Calculated properties

triclinic silver magnesium indium fluoride Ag24Mg7InF48 (P-1) by DFT (r2SCAN) -> ρ 5.87 g/cm³, decomposition energy (negative if stable) 30 meV per atom, cohesion energy 3.54 eV atom⁻¹, DOS at the Fermi level 0.24 per eV per atom